Simulation summary

r2SCAN predicts that the (001) facet of Ba2HfS2Se2 (I4/mmm, No. 139) (16.2 Å film) has an ionization energy of 4.84 eV.
HSE06 gives Ba2V2O7 (C2/m, No. 12) a V/N of 18.5 Å³ per atom.
r²SCAN+rVV10 predicts that Sb_S (site 3 of 3) in Pb6S5Se (Pmmm, No. 47) (1 in 10) has a ΔE_sub of 2.28 eV.
r2SCAN predicts that InAl2NP2 (Imm2) has an electron effective mass of 0.19 m_0.
PET-OMat-S (machine-learned potential) gives the (100) facet of In4AlSb5 (I-4m2, No. 119) (4.6 Å film) a surface energy per unit area of 0.33 J m-2.
r²SCAN+SOC predicts that the (10-10) facet of Hf2N (P-3m1, No. 164) (16.7 Å film) has an E_vac − E_F of 3.66 eV.
r2SCAN gives InGa3P3As (R3m, No. 160) an E_f of -0.43 eV atom⁻¹.
HSE12 gives the (11-20) facet of Cs2AgAuTe2 (P-6m2, No. 187) (7.1 Å film) a calculated minimum vertical band gap of 2.640 eV.
HSE06 predicts that the (11-20) surface of MnNiF6 (R-3) (4.9 Å film) has an ionization energy of 9.86 eV.
PBEsol predicts that La4RuZn3 (Fmmm) has a V/N of 24.1 Å³ per atom.
r2SCAN gives Cs2CaH4 (I4/mmm, No. 139) a hole conductivity effective mass (directional harmonic mean) of 1.145 m_0.
PBEsol gives Li substituting for Au in YPtAuIn (F-43m) (1 in 8) a near-Fermi-level density of states (DOS, window half-width ≈ 0.4 eV) of 0.463 states/eV per atom.